Simulation summary

* ligand-exchange pathway from Pt(CH3)Cl(CO)2 + Al(CH3)3 to Pt(CH3)2(CO)2 + Al(CH3)2Cl in the gas phase: ωB97X-D3(BJ) activation entropy at 298 K and 1 bar (from separated reactants, singlet path) -199.0 J/(mol K), zero-point contribution to the activation enthalpy (from separated reactants, singlet path) 6.7 kJ/mol
* bare m-ZrO2(-111) surface, ordered monolayer of the thiol C11H25NS (R-SH → RS* + H*, R = 11-aminoundecyl, H* on a surface anion), 2.25 molecules/nm², 1 per cell: rev-vdW-DF2 (remark: not checked against measurements) reaction energy per molecule (from the uncoated surface and the gas, negative if favourable) -2.39 eV, reaction energy per area (from the uncoated surface and the gas, negative if favourable) -5.4 eV/nm²
* short-circuited RhAl(001)/Ga0.67Sc0.33N(0001)/RhAl(001) capacitor with a wurtzite film and Al-terminated electrodes, film thickness: 8 cation planes, alloy order: zigzag minority-cation chains, electrodes: CsCl-type RhAl strained to the film, interfaces: abrupt, single domain: RPBE on r²SCAN+rVV10 geometries (remark: the same calculation in HSE06 missed its lab check) electron barrier (interface that the polarization points away from) 0.57 eV, electron barrier (interface that the polarization points toward) 1.71 eV, hole barrier (interface that the polarization points away from) 2.62 eV, hole barrier (interface that the polarization points toward) 1.48 eV
* the reaction Co(acac)2* → Co(CH3C(O)CHC(CH2)O)(acac)* + H* on Si-terminated CoSi2(111) precovered with 6.1 Co per nm², 1.49 nm² cell, acac: acetylacetonate: harmonic transition-state theory on r²SCAN+rVV10//rev-vdW-DF2 (remark: the same calculation in rev-vdW-DF2 missed its lab check on clean surfaces' barriers; may include the slab's own magnetism; may be too fast, as any rise to the separated fragments isn't counted; may be bound too weakly, as this method favours another spin) log10 of the forward rate constant in s⁻¹ (200 °C) 4.8, log10 of the forward rate constant in s⁻¹ (300 °C) 6.1, log10 of the forward rate constant in s⁻¹ (400 °C) 6.9
* amorphous In-Ga-Zn oxide (In:Ga:Zn = 3:1:1), In atom (bonded to 6 O; 3.88 Å from the defect) at an O vacancy (charge +2; the missing O was bonded to 4 In; nearest metals In at 2.2 Å, In at 2.6 Å, In at 2.7 Å, In at 3.1 Å and In at 3.6 Å): HSE06 on r²SCAN geometries (remark: such values missed their lab check, which had only other elements; a learned potential made the glass) quadrupole coupling C_Q of ¹¹⁵In 176 MHz
* Al(C2H5)3 adsorbed on Al-terminated γ-TiAl(110) precovered with 3.7 N(CH3)2 per nm², 1.37 nm² cell: optB88-vdW//rev-vdW-DF2 (remark: the same calculation in rev-vdW-DF2 missed its lab check on clean surfaces; it may split as it lands) adsorption energy (negative if bound) -0.86 eV
* 4H-SiC (0001) bearing a single OH on each uppermost Si atom, ordered monolayer of the aminosilane C15H35NOSi (O-H* + R-SiMe2(NMe2) → O-SiMe2R* + HNMe2, R = 11-hydroxyundecyl), 3.05 molecules/nm², 1 per cell: rev-vdW-DF2 (remark: this kind of calculation missed its lab check; on the hexagonally stacked one of this polytype's two terraces; such tilts were far too large) tilt of the tails from the surface normal 49 degrees
* amorphous Ga-Zn mixed oxide with a molar Ga-to-Zn ratio of 2:1, Ga atom (bonded to 4 O; 3.26 Å from the defect) at an O vacancy holding two H (charge +2; as one H on metal and a hydroxyl; the missing O was bonded to 2 Ga and 1 Zn; nearest metals Ga at 1.8 Å, Ga at 1.9 Å, Zn at 3.2 Å, Ga at 3.4 Å and Ga at 3.5 Å): DFT-r2SCAN (remark: not checked against measurements; a learned potential made the glass; without the cell's charged background, about 0.2 eV higher per unit of positive charge; with the core hole its sign may differ) initial-state Ga 1s binding-energy shift (relative to its element's mean in the defect-free film) 0.01 eV, initial-state Ga 1s binding-energy shift (relative to the same atom without the defect) 0.40 eV